Calculated properties

When Zr₂ScSi (No. 119) is calculated with HSE, the atomic volume is 20.1 Å³/atom. When Pd5Zn2Cu (I4/mmm) is calculated with GGA-PBEsol (remark: without LO-TO splitting), the highest Γ-point phonon frequency is 257 cm^-1.